With HISS, we obtain for Ag2Co4MoTi (space group P-4m2, #115) a calculated band gap Eg of 0.00 eV.
With TM, we obtain for Rh2Pt3 (space group R-3m) a volume per atom of 14.5 A^3/atom.
Calculations on As2BaMg2O8 (space group R-3, #148) with TASK yield a conduction-band effective mass of 0.57 m_e.
With r²SCAN, we obtain for Au3CuSc4 (space group P4/mmm, #123) (+0.75% biaxial strain in the (001) plane) a calculated band gap Eg of 0.00 eV.
Calculations on NbSe10Sn2Zr2 (space group P3m1, #156) with rev-vdW-DF2 yield a volume per atom of 24.9 A^3/atom.
With r²SCAN, we obtain for AgZn5 (space group F-43m, #216) a bulk modulus B0 of 97 GPa.
Calculations on Zn3PbHg2S6 (space group P1) with PBEsol (remark: doubtful) yield a total (electronic + ionic) dielectric constant of 13.4.
With HSE06, we obtain for TiNb2 (space group Cmcm) (-2% biaxial strain in the (100) plane) a volume per atom of 17.2 A^3/atom.